Simulation summary

Within r2SCAN+rVV10, Bi₈S₃ (space group R3̄m, #166) is found to have a density of 8.67 g/cm³, an energy above competing phases of 37 meV/atom, a cohesive energy of 2.86 eV/atom and a states at Fermi level of 0.06 per eV per atom.